{"formula": "BiSnBr", "sg": "P3m1", "xc": "r2SCAN+D3(BJ)", "lattice constant a [Å]": 4.473, "lattice constant c [Å]": 5.870, "density [g/cm³]": 6.654, "mean distance to the nearest neighbour [Å]": 3.042, "shortest distance from Sn to its first shell of neighbours [Å]": 2.902, "longest distance from Sn to its first shell of neighbours [Å]": 2.902}
{"formula": "Ni2Fe5", "sg": "C2/m", "case": "(001)-plane biaxial strain: -2.4%", "xc": "EAM (force field)", "energy relative to the unstrained cell [meV/atom]": 15.22, "mean in-plane stress, positive in tension [GPa]": -9.504}
{"formula": "GeSe", "case": "sheet, +1.5% biaxial strain in its plane", "xc": "DFT (PBEsol)", "electron affinity [eV]": 3.54}
{"formula": "rutile-type IrO2", "case": "(001)-plane biaxial strain: -1.5%", "xc": "vdW-DF-C09", "lowest optical phonon at the zone centre (negative if imaginary) [cm⁻¹]": 134.9}